At the LAK on r²SCAN geometries level, an O atom (bonded to 3 Ga; 3.18 Å from the defect) at an O vacancy (charge 0; the missing O was bonded to 3 Ga; nearest metals Ga at 1.6 Å, Ga at 1.7 Å, Ga at 2.1 Å, Zn at 2.8 Å and Ga at 3.0 Å) in gallium zinc oxide (amorphous, 5 Ga per 1 Zn) (remark: such values missed their lab check; a learned potential made the glass) shows a ¹⁷O NMR quadrupolar coupling parameter C_Q of 3.39 MHz.
At the HSE06 ΔSCF level, an In atom (bonded to 4 O at 2.10 to 2.12 Å and 1 N at 2.13 Å; bonded to the added N; 0.1 Å into the amorphous InGaZnO4 from the interface) at an O vacancy with added N (charge -1; 1.7 Å into the amorphous SiO2 from the interface) in a stack of amorphous SiO2 on amorphous InGaZnO4 (model 2) (remark: atoms' shifts narrowly missed their lab check; one small model of the interface) shows an In 3d CLS vs. mean BE inside defect-free a-InGaZnO4 of -0.23 eV.
At the r²SCAN+rVV10 level, tetragonal (P42/nmc) Hf0.75Zr0.25O2 with Ga on 12.5% of the cation sites and compensating vacancies on 3.12% of the O sites (stress-free, one quasi-random Hf21Zr7Ga4O62 cell) (remark: the tetragonal cell is distorted, and is tetragonal only on average) shows an average QTAIM atomic charge of Ga of 1.98 e, an average QTAIM atomic charge of Hf of 2.73 e, an average QTAIM atomic charge of Zr of 2.69 e and an average QTAIM atomic charge of O of -1.36 e.
According to r²SCAN+rVV10 on rev-vdW-DF2 geometries, an ordered monolayer of the thiol C18H38S (R-SH → RS* + ½ H2, R = octadecyl) on bare (0001)-oriented titanium surface (remark: this kind of calculation missed its lab check; r2SCAN+rVV10's magnetism here may be an artefact; at one density or more, without spin, though the layer may be magnetic) has a SAM packing density with the lowest energy per adsorbate (3.85 vs 4.49 vs 5.39) of 3.85 molecules/nm².
At the DFT-r2SCAN level, an H atom (of a hydroxyl; nearest O at 0.993 and 1.76 Å; its O has In at 2.16 Å (which has 6 O), Zn at 2.21 Å (5 O), In at 2.27 Å (6 O)) at interstitial H (charge -1; as a hydroxyl; nearest metals Zn at 2.4 Å, Ga at 2.4 Å, In at 2.6 Å, In at 2.8 Å and Zn at 3.0 Å) in non-crystalline In–Ga–Zn oxide with [In]:[Ga]:[Zn] = 2:1:3 (remark: such values missed their lab check, which had only other elements; a learned potential made the glass; metals trap two of the electrons, and in HSE06 such forms are almost never as stable as charge +1) shows a ²H quadrupole coupling constant C_Q of 0.210 MHz and an asymmetry ηQ of the quadrupole coupling tensor of 0.06.
According to optB88-vdW on rev-vdW-DF2 geometries, an ordered monolayer of C6H6O (R-OH → RO* + H*, R = phenyl, H* on a surface anion) on unmodified ZrO2(001) in the monoclinic phase (remark: not checked against measurements; the surface may rebuild to a lower form; a small difference, which magnifies errors) has a ΔE per added molecule (2.48 → 3.73 molecules/nm², ΔE < 0 favorable) of -2.2 eV.
According to r²SCAN+rVV10, the band of the bend of CH bonded to two C and Ru (the 4th highest in wavenumber of 4 such; 6 modes per cell) at the reacting site before the step O-H* + O-Ru(C5H5)* → (O)2Ru* + CpH (earlier: RuCp2 binds at O-H and loses Cp as CpH) on amorphous SiO2 with a surface OH density of 4.1 nm⁻² (1.5 nm² cell) (remark: such values missed their lab check in r2SCAN+rVV10; one small patch, and a learned potential made the glass) has an intensity-weighted average harmonic wavenumber of 848 cm^-1 and a harmonic frequency with H replaced by D of 662 cm^-1.
At the DFT-r2SCAN level, an O atom (bonded to 2 In, 1 Ga and 1 Zn at 1.97 to 2.18 Å) in non-crystalline In–Ga–Zn oxide with [In]:[Ga]:[Zn] = 3:2:1 (defect-free, quenched sample 5) (remark: such values missed their lab check; a learned potential made the glass) shows a ¹⁷O NMR quadrupolar coupling parameter C_Q of -2.19 MHz and an asymmetry ηQ of the quadrupole coupling tensor of 0.53.
According to DFT-r2SCAN, an O atom (bonded to 4 In; 3.00 Å from the defect) at an O vacancy (charge +2; the missing O was bonded to 3 In; nearest metals In at 2.1 Å, In at 2.2 Å, In at 2.4 Å, In at 2.8 Å and In at 3.3 Å) in amorphous In2O3 (a-In2O3) (remark: not checked against measurements; a learned potential made the glass; without the cell's charged background, about 0.2 eV higher per unit of positive charge; with the core hole its sign may differ) has an initial-state O 1s core-level binding energy shift relative to the O average in the defect-free film of 0.28 eV and an initial-state ΔBE(O 1s) vs. the same atom without the defect of 0.10 eV.
According to rev-vdW-DF2//r²SCAN+rVV10, the etch step ClF3(g) → ClF (near the surface, with no covalent bond to it) + F (held as an anion, near the surface but with no covalent bond to it) + F (on the site's own Si), with the surface's Si-Si parted (the first reaction of ClF3 near the Si-Si dimer bond of (*Si)2(*SiCl)SiCl) on (100) silicon with a 2×1 dimer reconstruction and every dimer atom singly Cl-terminated (1.18 nm² cell) (remark: not checked against measurements; the path was followed in a higher electronic state) has an energy of the product state with respect to the non-interacting reactants of -0.61 eV.
According to HSE06 ΔSCF on r²SCAN+rVV10 geometries, a C atom (in a molecule with no bond to the surface; bonded to 3 H and S) of intact adsorbed MeSO3H on a-HfO2 (6.7 OH/nm²) (coverage 0.84 per nm²) (remark: its lab check passed, but had no case like this; one small patch, and a learned potential made the glass; at best metastable, as a reacted form is lower) has a binding energy Eb of the carbon 1s level with respect to the vacuum level of the surface without adsorbates (calibrated to one measured line) of 290.41 eV.
At the rev-vdW-DF2//r²SCAN+rVV10 level, the reaction Cl* + H* → HCl(g) (recombinative desorption) at the two atoms of one dimer (Si-Cl and Si-H) on silicon monolayer on germanium (001)-(2×1), hydrogen-passivated away from the reaction site (2.56 nm² cell) (remark: not checked against measurements) shows a reaction energy including product desorption of 2.70 eV.
At the DFT-HSE06 level, La-doped tetragonal (P42/nmc) Hf0.25Zr0.75O2 with La on 12.5% of cation sites and compensating vacancies on 3.12% of O sites (stress-free, one quasi-random Zr21Hf7La4O62 cell) (remark: the same calculation in r2SCAN+rVV10 missed its lab check; the tetragonal cell is distorted, and is tetragonal only on average) shows a one third of the trace of the static dielectric tensor at fixed strain of 40.7, a smallest principal component of the clamped static dielectric tensor of 29.9, an intermediate principal component of the static permittivity tensor (clamped) of 36.9 and a maximum principal value of the clamped static dielectric tensor (constant strain) of 55.4.
At the DFT-HSE06 level, a Si atom (bonded to 1 O at 1.67 Å and 2 Si at 2.38 Å; 2.1 Å from the defect's centre; 1.9 Å into the Si from the interface) at a Si vacancy (charge 0; 0.4 Å into the Si from the interface) in a stack of HfO2 on (001)-oriented Si (remark: one small model of the interface) shows an IAO atomic charge of silicon in the electronic ground state of 0.56 e.
According to r²SCAN+rVV10, Tm:Hf0.5Zr0.5O2 in the antipolar Pbca phase, 6.25 cation% Tm, with compensating V_O on 1.56% of O sites (stress-free, one quasi-random Hf15Zr15Tm2O63 cell) (remark: not checked against measurements) has a relative energy with respect to the ferroelectric Pca2_1 phase of -13.3 meV per formula unit.
According to DFT-r2SCAN, Sc on B's site in cubic BAs [F-43m] (net spin 1 μB at charge +1 and 0 μB at charge 0) (remark: it has rearranged away from the named sites; one charge would lose its carrier to a band; from an extrapolated curve; such barriers missed their lab check, and real ones can be far lower) has an activation barrier for capture of a hole at charge 0, Marcus model of 0.12 eV.